Computed values

At the DFT (r2SCAN) level, the (001) surface of Li2MnCoAs2 (space group P-4m2) (18.7 Å film) shows a density of states within about 0.2 eV of the Fermi level of 0.477 states/eV per atom, a spin polarisation near the Fermi level of 18.48 % and a largest spin moment on one atom of 3.459 μB.
According to DFT (r2SCAN), the (100) surface of CoNi2Si6 (space group Immm) (5.6 Å film) (remark: doubtful) has a density of states within about 0.2 eV of the Fermi level of 0.461 states/eV per atom.
At the r2SCAN+rVV10+SOC level, an atomically thin sheet of ReSTe (space group R3m) (2 layers) shows a density of states within about 0.2 eV of the Fermi level of 0.798 states/eV per atom.
According to DFT-PBEsol, the (11-20) surface of TiCrC2 (space group R-3m) (5.9 Å film) (remark: doubtful) has a density of states within about 0.2 eV of the Fermi level of 0.577 states/eV per atom.
At the DFT (r2SCAN) level, GST124 (GeSb2Te4) (space group R-3m) (remark: doubtful) shows a density of states within about 0.2 eV of the Fermi level of 0.313 states/eV per atom.
According to DFT (LDA), the (001) surface of PdAu2 (space group I4/mmm) (5.9 Å film) (remark: doubtful) has a density of states within about 0.2 eV of the Fermi level of 0.431 states/eV per atom.
According to DFT-PBE, the (10-10) surface of PtZnSn2 (space group P-3m1) (15.2 Å film) has a density of states within about 0.2 eV of the Fermi level of 0.424 states/eV per atom.
According to DFT-PBEsol, IrCo2Ga3 (110) (space group P4/mmm) (4.1 Å film) has a density of states within about 0.2 eV of the Fermi level of 1.409 states/eV per atom, a spin polarisation near the Fermi level of -53.25 % and a largest spin moment on one atom of 0.878 μB.
At the WC level, FeB-type hafnium monosilicide (100) (13.6 Å film) shows a density of states within about 0.2 eV of the Fermi level of 0.468 states/eV per atom.
According to rVV10, C40 tantalum digermanide (0001) (9.0 Å film) has a density of states within about 0.2 eV of the Fermi level of 0.683 states/eV per atom.
At the DFT (LDA) level, CoNiCu2Al6 (11-20) (space group P3m1) (6.1 Å film) (remark: doubtful) shows a density of states within about 0.2 eV of the Fermi level of 0.478 states/eV per atom.
At the DFT (LDA) level, WMo2 (001) (space group I4/mmm) (9.4 Å film) shows a density of states within about 0.2 eV of the Fermi level of 0.952 states/eV per atom.
At the DFT (r2SCAN) level, RuNiAl3 (110) (space group I4mm) (4.4 Å film) shows a density of states within about 0.2 eV of the Fermi level of 0.537 states/eV per atom.
According to DFT (r2SCAN), the (001) surface of ruthenarsenite (ruthenium arsenide) (9.5 Å film) has a density of states within about 0.2 eV of the Fermi level of 0.662 states/eV per atom.
According to DFT-PBE, Nb4PBr (space group P4mm) has a density of states within about 0.2 eV of the Fermi level of 0.652 states/eV per atom.
At the DFT-PBEsol level, a (001) slab of manganese(II) sulfide (MnS) (about 12 Å thick, with Cd for the outermost Mn) shows a density of states within about 0.2 eV of the Fermi level of 0.439 states/eV per atom, a spin polarisation near the Fermi level of 9.19 % and a largest spin moment on one atom of 3.894 μB.